{"formula": "LiAgF5", "sg": "I-4", "xc": "r2SCAN", "Ag 4d PDOS at EF (states/eV/Ag atom)": 0.20, "F 2p PDOS at EF (states/eV/F atom)": 0.056}
{"formula": "Sc3Rh2Pd", "sg": "P4/mmm", "xc": "r2SCAN", "Sc 3d PDOS at EF (states/eV/Sc atom)": 0.36, "Rh 4d PDOS at EF (states/eV/Rh atom)": 0.27, "Pd 4d PDOS at EF (states/eV/Pd atom)": 0.17}
{"formula": "HfCrC", "sg": "P-62m", "xc": "r2SCAN", "Hf 5d PDOS at EF (states/eV/Hf atom)": 0.22, "Cr 3d PDOS at EF (states/eV/Cr atom)": 0.51, "C 2p PDOS at EF (states/eV/C atom)": 0.051}
{"formula": "Sc2Pt2In3Al", "sg": "Cm", "xc": "r2SCAN", "Sc 3d PDOS at EF (states/eV/Sc atom)": 0.74, "Pt 5d PDOS at EF (states/eV/Pt atom)": 0.14, "In 5s PDOS at EF (states/eV/In atom)": 0.023, "In 5p PDOS at EF (states/eV/In atom)": 0.26, "Al 3p PDOS at EF (states/eV/Al atom)": 0.22}
{"formula": "TiMo7", "sg": "P4/mmm", "xc": "r2SCAN", "Ti 3d PDOS at EF (states/eV/Ti atom)": 0.38, "Mo 4d PDOS at EF (states/eV/Mo atom)": 0.41}
{"formula": "LaNiPtSn2", "sg": "P4/nmm", "xc": "r2SCAN", "La 5d PDOS at EF (states/eV/La atom)": 0.82, "La 4f PDOS at EF (states/eV/La atom)": 0.096, "Ni 3d PDOS at EF (states/eV/Ni atom)": 0.48, "Pt 5d PDOS at EF (states/eV/Pt atom)": 0.42, "Sn 5s PDOS at EF (states/eV/Sn atom)": 0.043, "Sn 5p PDOS at EF (states/eV/Sn atom)": 0.39}
{"formula": "Au6Zn2In", "sg": "C2/m", "xc": "r2SCAN", "Au 5d PDOS at EF (states/eV/Au atom)": 0.071, "Zn 3d PDOS at EF (states/eV/Zn atom)": 0.007, "In 5s PDOS at EF (states/eV/In atom)": 0.12, "In 5p PDOS at EF (states/eV/In atom)": 0.45}
{"formula": "Y3InO", "sg": "I4/mmm", "xc": "r2SCAN", "Y 4d PDOS at EF (states/eV/Y atom)": 0.74, "In 5s PDOS at EF (states/eV/In atom)": 0.014, "In 5p PDOS at EF (states/eV/In atom)": 0.22, "O 2p PDOS at EF (states/eV/O atom)": 0.049}
{"formula": "Hf3MnRh2", "sg": "P4/mmm", "xc": "r2SCAN", "Hf 5d PDOS at EF (states/eV/Hf atom)": 0.41, "Mn 3d PDOS at EF (states/eV/Mn atom)": 0.23, "Rh 4d PDOS at EF (states/eV/Rh atom)": 0.43}
{"formula": "Hf6RuAs2", "sg": "P-62m", "xc": "r2SCAN", "Hf 5d PDOS at EF (states/eV/Hf atom)": 0.84, "Ru 4d PDOS at EF (states/eV/Ru atom)": 0.66, "As 4s PDOS at EF (states/eV/As atom)": 0.011, "As 4p PDOS at EF (states/eV/As atom)": 0.070}
{"formula": "ScHf3Zr6", "sg": "C2/m", "xc": "r2SCAN", "Sc 3d PDOS at EF (states/eV/Sc atom)": 0.49, "Hf 5d PDOS at EF (states/eV/Hf atom)": 0.85, "Zr 4d PDOS at EF (states/eV/Zr atom)": 0.81}
{"formula": "Sr2MgIn4Al3", "sg": "P-4m2", "xc": "r2SCAN", "Sr 4d PDOS at EF (states/eV/Sr atom)": 0.20, "In 5s PDOS at EF (states/eV/In atom)": 0.050, "In 5p PDOS at EF (states/eV/In atom)": 0.24, "Al 3p PDOS at EF (states/eV/Al atom)": 0.14}
{"formula": "LaPt3As", "sg": "I4mm", "xc": "r2SCAN", "La 5d PDOS at EF (states/eV/La atom)": 0.35, "La 4f PDOS at EF (states/eV/La atom)": 0.076, "Pt 5d PDOS at EF (states/eV/Pt atom)": 0.37, "As 4s PDOS at EF (states/eV/As atom)": 0.038, "As 4p PDOS at EF (states/eV/As atom)": 0.43}
{"formula": "La3Ru2Ga9", "sg": "Immm", "xc": "r2SCAN", "La 5d PDOS at EF (states/eV/La atom)": 0.26, "La 4f PDOS at EF (states/eV/La atom)": 0.064, "Ru 4d PDOS at EF (states/eV/Ru atom)": 0.53, "Ga 4s PDOS at EF (states/eV/Ga atom)": 0.014, "Ga 4p PDOS at EF (states/eV/Ga atom)": 0.14}
{"formula": "Ca3RhSn3", "sg": "C2/m", "xc": "r2SCAN", "Ca 3d PDOS at EF (states/eV/Ca atom)": 0.30, "Rh 4d PDOS at EF (states/eV/Rh atom)": 0.65, "Sn 5s PDOS at EF (states/eV/Sn atom)": 0.025, "Sn 5p PDOS at EF (states/eV/Sn atom)": 0.42}
{"formula": "Zr3Ru2Cu", "sg": "P4/mmm", "xc": "r2SCAN", "Zr 4d PDOS at EF (states/eV/Zr atom)": 0.65, "Ru 4d PDOS at EF (states/eV/Ru atom)": 0.25, "Cu 3d PDOS at EF (states/eV/Cu atom)": 0.19}
{"formula": "LaNiBi2", "sg": "P4/nmm", "xc": "r2SCAN+rVV10", "La 5d PDOS at EF (states/eV/La atom)": 0.62, "La 4f PDOS at EF (states/eV/La atom)": 0.12, "Ni 3d PDOS at EF (states/eV/Ni atom)": 1.09, "Bi 6s PDOS at EF (states/eV/Bi atom)": 0.023, "Bi 6p PDOS at EF (states/eV/Bi atom)": 0.47}
{"formula": "Zr3InN", "sg": "R-3c", "xc": "r2SCAN", "Zr 4d PDOS at EF (states/eV/Zr atom)": 0.82, "In 5s PDOS at EF (states/eV/In atom)": 0.016, "In 5p PDOS at EF (states/eV/In atom)": 0.20, "N 2p PDOS at EF (states/eV/N atom)": 0.11}
{"formula": "Ca2Rh2As", "sg": "Fdd2", "xc": "r2SCAN", "Ca 3d PDOS at EF (states/eV/Ca atom)": 0.14, "Rh 4d PDOS at EF (states/eV/Rh atom)": 0.35, "As 4s PDOS at EF (states/eV/As atom)": 0.017, "As 4p PDOS at EF (states/eV/As atom)": 0.29}
{"formula": "ScCoAl4", "sg": "Cmcm", "xc": "r2SCAN", "Sc 3d PDOS at EF (states/eV/Sc atom)": 0.52, "Co 3d PDOS at EF (states/eV/Co atom)": 0.58, "Al 3p PDOS at EF (states/eV/Al atom)": 0.19}
{"formula": "ZrTiAuN", "sg": "Cmcm", "xc": "r2SCAN", "Zr 4d PDOS at EF (states/eV/Zr atom)": 0.50, "Ti 3d PDOS at EF (states/eV/Ti atom)": 0.44, "Au 5d PDOS at EF (states/eV/Au atom)": 0.046, "N 2p PDOS at EF (states/eV/N atom)": 0.040}
{"formula": "CoPtGe", "sg": "P21/m", "xc": "r2SCAN", "Co 3d PDOS at EF (states/eV/Co atom)": 0.80, "Pt 5d PDOS at EF (states/eV/Pt atom)": 0.22, "Ge 4s PDOS at EF (states/eV/Ge atom)": 0.037, "Ge 4p PDOS at EF (states/eV/Ge atom)": 0.22}
{"formula": "Tm5Os4Ge10", "sg": "P4/mbm", "xc": "r2SCAN", "Tm 5d PDOS at EF (states/eV/Tm atom)": 0.40, "Os 5d PDOS at EF (states/eV/Os atom)": 0.84, "Ge 4s PDOS at EF (states/eV/Ge atom)": 0.039, "Ge 4p PDOS at EF (states/eV/Ge atom)": 0.29}
{"formula": "Tm4Rh7Ge6", "sg": "Im-3m", "xc": "r2SCAN", "Tm 5d PDOS at EF (states/eV/Tm atom)": 0.50, "Rh 4d PDOS at EF (states/eV/Rh atom)": 0.45, "Ge 4s PDOS at EF (states/eV/Ge atom)": 0.030, "Ge 4p PDOS at EF (states/eV/Ge atom)": 0.30}
{"formula": "Sc4MgRh2Zn", "sg": "R-3m", "xc": "r2SCAN", "Sc 3d PDOS at EF (states/eV/Sc atom)": 0.71, "Rh 4d PDOS at EF (states/eV/Rh atom)": 0.26, "Zn 3d PDOS at EF (states/eV/Zn atom)": 0.019}
{"formula": "Ca2IrSi", "sg": "Amm2", "xc": "r2SCAN", "Ca 3d PDOS at EF (states/eV/Ca atom)": 0.25, "Ir 5d PDOS at EF (states/eV/Ir atom)": 0.43, "Si 3p PDOS at EF (states/eV/Si atom)": 0.50}
{"formula": "AuRh2Te4", "sg": "C2/m", "xc": "r2SCAN", "Au 5d PDOS at EF (states/eV/Au atom)": 0.15, "Rh 4d PDOS at EF (states/eV/Rh atom)": 0.28, "Te 5s PDOS at EF (states/eV/Te atom)": 0.019, "Te 5p PDOS at EF (states/eV/Te atom)": 0.41}
{"formula": "Sm2Ni3Si5", "sg": "Ibam", "xc": "r2SCAN", "Sm 5d PDOS at EF (states/eV/Sm atom)": 0.28, "Ni 3d PDOS at EF (states/eV/Ni atom)": 0.25, "Si 3p PDOS at EF (states/eV/Si atom)": 0.15}
{"formula": "Sc2FePt3Si4", "sg": "P-4m2", "xc": "r2SCAN", "Sc 3d PDOS at EF (states/eV/Sc atom)": 0.77, "Fe 3d PDOS at EF (states/eV/Fe atom)": 1.19, "Pt 5d PDOS at EF (states/eV/Pt atom)": 0.17, "Si 3p PDOS at EF (states/eV/Si atom)": 0.22}
{"formula": "Ta2WS6", "sg": "C2/m", "xc": "r2SCAN+rVV10", "Ta 5d PDOS at EF (states/eV/Ta atom)": 0.39, "W 5d PDOS at EF (states/eV/W atom)": 0.84, "S 3p PDOS at EF (states/eV/S atom)": 0.15}
{"formula": "LaPt2In2", "sg": "P21/m", "xc": "r2SCAN", "La 5d PDOS at EF (states/eV/La atom)": 0.46, "La 4f PDOS at EF (states/eV/La atom)": 0.066, "Pt 5d PDOS at EF (states/eV/Pt atom)": 0.20, "In 5s PDOS at EF (states/eV/In atom)": 0.042, "In 5p PDOS at EF (states/eV/In atom)": 0.35}
{"formula": "MgIr6Al5", "sg": "Immm", "xc": "r2SCAN", "Ir 5d PDOS at EF (states/eV/Ir atom)": 0.12, "Al 3p PDOS at EF (states/eV/Al atom)": 0.060}